| formula | space group | case | functional | result |
|---|---|---|---|---|
| Cl4 Hf2 Se1 Te3 | Cm, No. 8 | - | SevenNet-l3i5+D3(BJ) (machine-learned potential) | lowest optical phonon frequency at Γ (imaginary shown as negative) 41.25 cm⁻¹ |
| Co3 Cr1 La2 P4 | P-4m2, No. 115 | - | MACE-MPA-0 (machine-learned potential) | lowest optical phonon frequency at Γ (imaginary shown as negative) 87.51 cm⁻¹ |
| O4 Si1 Sn1 | F-43m, No. 216 | - | DFT (PBEsol) | lowest optical phonon frequency at Γ (imaginary shown as negative) -120.6 cm⁻¹; one-third of the trace of the high-frequency dielectric tensor 2.255; long-wavelength index of refraction (isotropic average) 1.502; Δn (ne − no) 0.000 |
| Ge2 Hf1 Zr2 | P3m1, No. 156 | - | MACE-MPA-0 (machine-learned potential) | lowest optical phonon frequency at Γ (imaginary shown as negative) -44.03 cm⁻¹ |
| Ca1 Ga2 Te4 | Cccm, No. 66 | - | PET-OMat-S (machine-learned potential) | lowest optical phonon frequency at Γ (imaginary shown as negative) 26.56 cm⁻¹ |
| Ag9 Au1 | P4/m, No. 83 | - | EAM (force field) | lowest optical phonon frequency at Γ (imaginary shown as negative) 77.62 cm⁻¹ |
| C18H8N4O2 | C2/m, No. 12 | under 1 GPa pressure | rVV10 | lowest optical phonon frequency at Γ (imaginary shown as negative) 58.25 cm⁻¹ |
| Ba3 Ni2 O6 | I4/mmm, No. 139 | - | MACE-MPA-0 (machine-learned potential) | lowest optical phonon frequency at Γ (imaginary shown as negative) 65.90 cm⁻¹ |
| Ba1 O7 Ti2 Zr1 | C2, No. 5 | - | MACE-MPA-0+D3(BJ) (machine-learned potential) | lowest optical phonon frequency at Γ (imaginary shown as negative) 32.00 cm⁻¹ |
| CdFe2O4 (cadmium iron oxide) | Imma, No. 74 | - | SevenNet-l3i5 (machine-learned potential) | lowest optical phonon frequency at Γ (imaginary shown as negative) 64.77 cm⁻¹ |
| Cu1 Ir3 | I4/mmm, No. 139 | - | DFT (PBEsol) | lowest optical phonon frequency at Γ (imaginary shown as negative) 138.2 cm⁻¹ |
| Co1 Ni12 Pt3 | P4/mmm, No. 123 | - | PET-OMat-S (machine-learned potential) | lowest optical phonon frequency at Γ (imaginary shown as negative) 66.72 cm⁻¹ |
| S7 Se1 Sn2 Ti2 | P3m1, No. 156 | - | PET-OMAD-S+D3(BJ) (machine-learned potential) | lowest optical phonon frequency at Γ (imaginary shown as negative) 25.83 cm⁻¹ |
| CuGa2PS2 | I-4m2 | - | PET-MAD-S 1.6 (machine-learned potential) | lowest optical phonon frequency at Γ (imaginary shown as negative) 76.75 cm⁻¹ |
| ZrSiTe | - | sheet | DFT-LDA | lowest optical phonon frequency at Γ (imaginary shown as negative) 66.97 cm⁻¹ |
| CsMg4PAs2 | P4/mmm | - | r2SCAN meta-GGA | lowest optical phonon frequency at Γ (imaginary shown as negative) 44.47 cm⁻¹ |